Calculated properties

| compound | system | theory | remark | result |
|---|---|---|---|---|
| the reaction HI* → H* + I* on Ru(0001) precovered with 1.3 dmbd per nm² | 1.59 nm² cell, dmbd: 2,3-dimethylbutadiene | harmonic transition-state theory on rev-vdW-DF2 | this method missed its lab check on clean surfaces' barriers | log10 of the forward rate constant in s⁻¹ (200 °C) 11.5; log10 of the forward rate constant in s⁻¹ (300 °C) 11.7; log10 of the forward rate constant in s⁻¹ (400 °C) 11.9; log10 of the backward rate constant in s⁻¹ (300 °C, per site at unit coverages) -7.9 |
| MoO2I2* → MoOI2* + O* on Mo(321) already carrying 7.2 × 10¹⁴ CO/cm² | 1.11 nm² cell | harmonic transition-state theory on RPBE//rev-vdW-DF2 | the layer rearranges into a higher form than its reference, and a lower one may exist; it may split as it lands; the saddle has no imaginary mode on a rigid slab; the surface itself rearranges; may be too fast, as any rise to the separated fragments isn't counted | log10 of the forward rate constant in s⁻¹ (200 °C) 8.7; log10 of the forward rate constant in s⁻¹ (300 °C) 9.4; log10 of the forward rate constant in s⁻¹ (400 °C) 9.9 |
| PH* + * → H* + P* on Pt(111), with * a surface site | - | harmonic transition-state theory on optB88-vdW//rev-vdW-DF2 | the same calculation in rev-vdW-DF2 missed its lab check on barriers; the saddle is mainly another motion than the bond's breaking | log10 of the forward rate constant in s⁻¹ (200 °C) 8.1; log10 of the forward rate constant in s⁻¹ (300 °C) 9.1; log10 of the forward rate constant in s⁻¹ (400 °C) 9.7; log10 of the backward rate constant in s⁻¹ (300 °C, per site at unit coverages) 4.3 |
| the reaction CHC(O)O* + O* → CC(O)O* + OH* on Ir(100) | - | harmonic transition-state theory on r2SCAN+rVV10//rev-vdW-DF2 | the same calculation in rev-vdW-DF2 missed its lab check on barriers | log10 of the forward rate constant in s⁻¹ (200 °C, per site at unit coverages) 6.0; log10 of the forward rate constant in s⁻¹ (300 °C, per site at unit coverages) 7.2; log10 of the forward rate constant in s⁻¹ (400 °C, per site at unit coverages) 8.0; log10 of the backward rate constant in s⁻¹ (300 °C, per site at unit coverages) 8.5 |
| the reaction cyclo[CH(SiI3)CHCHCHCH]* → (Cp)* + SiI3* on Mo/Si-terminated tetragonal MoSi2(110) | - | harmonic transition-state theory on r2SCAN+rVV10//rev-vdW-DF2 | the same calculation in rev-vdW-DF2 missed its lab check on barriers; the path may rise further; only an estimate, as no saddle converged | log10 of the forward rate constant in s⁻¹ (200 °C) 9.2; log10 of the forward rate constant in s⁻¹ (300 °C) 9.6; log10 of the forward rate constant in s⁻¹ (400 °C) 9.8; log10 of the backward rate constant in s⁻¹ (300 °C, per site at unit coverages) 2.3; log10 of the reaction probability per collision from the gas (300 °C) 0.0 |
| Al(Me-amd)Cl2* → AlCl2* + Me-amd* on Al/Ru-terminated RuAl(110) | Me-amd: N,N'-dimethylacetamidinate | harmonic transition-state theory on optB88-vdW//rev-vdW-DF2 | the same calculation in rev-vdW-DF2 missed its lab check on barriers | log10 of the forward rate constant in s⁻¹ (200 °C) 10.8; log10 of the forward rate constant in s⁻¹ (300 °C) 10.9; log10 of the forward rate constant in s⁻¹ (400 °C) 11.0; log10 of the backward rate constant in s⁻¹ (300 °C, per site at unit coverages) 12.0; log10 of the reaction probability per collision from the gas (300 °C) 0.0 |
| step Rh(acac)3* → Rh(CH3C(O)CHC(CH2)O)(acac)2* + H* on the (211) face of rhodium precovered by 1.1 acetylacetonate adsorbates per nm² | 1.78 nm² cell, acac: acetylacetonate | harmonic transition-state theory on rev-vdW-DF2 | this method missed its lab check on clean surfaces' barriers; the barrier may be too high, as the path starts above the reactants' lowest state; may be too fast, as any rise to the separated fragments isn't counted | log10 of the forward rate constant in s⁻¹ (200 °C) 5.6; log10 of the forward rate constant in s⁻¹ (300 °C) 6.6; log10 of the forward rate constant in s⁻¹ (400 °C) 7.4 |
| reaction Al(CH3)I2* → AlI2* + CH3* on Al-terminated D0₂₃-ZrAl3(110) | - | harmonic transition-state theory on rev-vdW-DF2 | this method missed its lab check on barriers | log10 of the forward rate constant in s⁻¹ (200 °C) 12.2; log10 of the forward rate constant in s⁻¹ (300 °C) 12.3; log10 of the forward rate constant in s⁻¹ (400 °C) 12.3; log10 of the backward rate constant in s⁻¹ (300 °C, per site at unit coverages) 11.3; log10 of the reaction probability per collision from the gas (300 °C) 0.0 |
| reaction Al(Me-amd)(CH3)* → Al(Me-amd)* + CH3* on Al-terminated Ni2Al3(10-11) | Me-amd: N,N'-dimethylacetamidinate | harmonic transition-state theory on r2SCAN+rVV10//rev-vdW-DF2 | the same calculation in rev-vdW-DF2 missed its lab check on barriers; the saddle has no imaginary mode on a rigid slab | log10 of the forward rate constant in s⁻¹ (200 °C) -3.7; log10 of the forward rate constant in s⁻¹ (300 °C) -1.0; log10 of the forward rate constant in s⁻¹ (400 °C) 1.0; log10 of the backward rate constant in s⁻¹ (300 °C, per site at unit coverages) 1.3 |
| reaction Al(iPr-amd)(C2H5)2* → Al(iPr-amd)(C2H5)* + C2H5* on Al/Cu-terminated η2-CuAl(001) (axes b < c < a) | iPr-amd: N,N'-diisopropylacetamidinate | harmonic transition-state theory on rev-vdW-DF2 | this method missed its lab check on barriers; the barrier may be too low, as DFT didn't follow the whole path | log10 of the forward rate constant in s⁻¹ (200 °C) 11.9; log10 of the forward rate constant in s⁻¹ (300 °C) 12.3; log10 of the forward rate constant in s⁻¹ (400 °C) 12.5; log10 of the backward rate constant in s⁻¹ (300 °C, per site at unit coverages) 1.1; log10 of the reaction probability per collision from the gas (300 °C) -0.2 |
| *N(CH3)2 → *CH3NCH2 + *H on the Si/Ti-terminated Ti5Si3(0001) facet | - | harmonic transition-state theory on r2SCAN+rVV10//rev-vdW-DF2 | the same calculation in rev-vdW-DF2 missed its lab check on barriers; run without spin, with rev-vdW-DF2's change with spin added; the program warned about an electronic state; the saddle has no imaginary mode on a rigid slab; the saddle is mainly another motion than the bond's breaking | log10 of the forward rate constant in s⁻¹ (200 °C) 5.5; log10 of the forward rate constant in s⁻¹ (300 °C) 6.8; log10 of the forward rate constant in s⁻¹ (400 °C) 7.7; log10 of the backward rate constant in s⁻¹ (300 °C, per site at unit coverages) -5.8 |
| reaction Ni(tmeda)Cl2* → Ni(CH3N(CH2)CH2CH2N(CH3)CH3)Cl2* + H* on Ni/Si-terminated NiSi(111) precovered with 5.2 Cl per nm² | 1.54 nm² cell, tmeda: tetramethylethylenediamine | harmonic transition-state theory on optB88-vdW//rev-vdW-DF2 | the same calculation in rev-vdW-DF2 missed its lab check on clean surfaces' barriers; the layer rearranges into a higher form than its reference, and a lower one may exist; the search may have missed a lower arrangement of the layer; may be too fast, as any rise to the separated fragments isn't counted | log10 of the forward rate constant in s⁻¹ (200 °C) -7.9; log10 of the forward rate constant in s⁻¹ (300 °C) -4.4; log10 of the forward rate constant in s⁻¹ (400 °C) -1.9; log10 of the reaction probability per collision from the gas (300 °C, if the layer doesn't block it) -10.2 |
| the reaction Al(N(CH3)2)(dmap)* → Al(N(CH3)2)* + dmap* on Al/Cu-terminated θ-CuAl2(101) | dmap: 1-dimethylamino-2-propoxide | harmonic transition-state theory on optB88-vdW//rev-vdW-DF2 | the same calculation in rev-vdW-DF2 missed its lab check on barriers; DFT didn't follow the whole path | log10 of the forward rate constant in s⁻¹ (200 °C) -0.6; log10 of the forward rate constant in s⁻¹ (300 °C) 2.0; log10 of the forward rate constant in s⁻¹ (400 °C) 3.9; log10 of the backward rate constant in s⁻¹ (300 °C, per site at unit coverages) 5.6 |
| reaction Cu(hfac)(vtms)* → Cu(CF3C(O)CC(CF3)O)(vtms)* + H* on Cu(111) | hfac: hexafluoroacetylacetonate, vtms: vinyltrimethylsilane, SiC5H12 | harmonic transition-state theory on optB88-vdW//rev-vdW-DF2 | the same calculation in rev-vdW-DF2 missed its lab check on barriers | log10 of the forward rate constant in s⁻¹ (200 °C) -11.0; log10 of the forward rate constant in s⁻¹ (300 °C) -6.9; log10 of the forward rate constant in s⁻¹ (400 °C) -4.0; log10 of the backward rate constant in s⁻¹ (300 °C, per site at unit coverages) -2.0; log10 of the reaction probability per collision from the gas (300 °C) -11.0 |
| step SiHCl3* → SiHCl2* + Cl* on Cp-precovered CoSi(100) (Co/Si termination, 1.9 Cp nm⁻²) | 1.56 nm² cell | harmonic transition-state theory on RPBE//rev-vdW-DF2 | DFT didn't follow the whole path; the reactant is unbound in this method, so this means little | log10 of the forward rate constant in s⁻¹ (200 °C) 6.8; log10 of the forward rate constant in s⁻¹ (300 °C) 7.7; log10 of the forward rate constant in s⁻¹ (400 °C) 8.4 |
| reaction Si3H8(a) + F(a) → SiH3SiH2SiH2(a) + HF(a) on Si-terminated (112) tetragonal WSi2 precovered to 14.5 F per nm² | 1.24 nm² cell | harmonic transition-state theory on RPBE//rev-vdW-DF2 | the surface itself rearranges; the layer rearranges into a lower form than its reference; the layer has a lower arrangement that the search missed; may include a further rebuilding of the surface | log10 of the forward rate constant in s⁻¹ (200 °C, per site at unit coverages) -10.0; log10 of the forward rate constant in s⁻¹ (300 °C, per site at unit coverages) -6.2; log10 of the forward rate constant in s⁻¹ (400 °C, per site at unit coverages) -3.5 |
| the reaction Ru(Me-amd)2(CO)2* → Ru(Me-amd)(CO)2* + Me-amd* on Ru/Si-terminated CsCl-type RuSi(110) | Me-amd: N,N'-dimethylacetamidinate | harmonic transition-state theory on r2SCAN+rVV10//rev-vdW-DF2 | the same calculation in rev-vdW-DF2 missed its lab check on barriers; the path may rise further; only an estimate, as no saddle converged | log10 of the forward rate constant in s⁻¹ (200 °C) 8.8; log10 of the forward rate constant in s⁻¹ (300 °C) 9.3; log10 of the forward rate constant in s⁻¹ (400 °C) 9.7; log10 of the backward rate constant in s⁻¹ (300 °C, per site at unit coverages) -14.1; log10 of the reaction probability per collision from the gas (300 °C) -0.3 |
| reaction AlH3(N(CH3)3)* → AlH2(N(CH3)3)* + H* on Al-terminated Al3Ta(110) precovered with 5.7 I per nm² | 1.4 nm² cell | harmonic transition-state theory on RPBE//rev-vdW-DF2 | the layer rearranges into a higher form than its reference, and a lower one may exist; an adsorbed state may be short-lived; may be too fast, as any rise to the separated fragments isn't counted | log10 of the forward rate constant in s⁻¹ (200 °C) 9.5; log10 of the forward rate constant in s⁻¹ (300 °C) 10.2; log10 of the forward rate constant in s⁻¹ (400 °C) 10.6 |
| reaction TaCp(NH)* → TaCpN* + H* on N-terminated ε-TaN(10-11) | - | harmonic transition-state theory on r2SCAN+rVV10//rev-vdW-DF2 | the same calculation in rev-vdW-DF2 missed its lab check on barriers; the barrier may be too low, as DFT didn't follow the whole path | log10 of the forward rate constant in s⁻¹ (200 °C) 6.2; log10 of the forward rate constant in s⁻¹ (300 °C) 7.4; log10 of the forward rate constant in s⁻¹ (400 °C) 8.2; log10 of the backward rate constant in s⁻¹ (300 °C, per site at unit coverages) 0.4 |